Calculated properties

- ZnSnAs2 in P3m1, neutral Sn vacancy, 36-atom cell: HSE06@PBE M$_{tot}$ per cell 0.000 μB, largest atomic spin magnetic moment 0.000 μB
- Pb3Si2GeC6 in P31m: DFT (PBEsol) electron band mass 0.13 m0